Compound, Symmetry, System, Method, Calculated energy gap [eV]
SiPbN2F2, Cmmm, under 2.5 GPa pressure, GGA-PBE, 0.0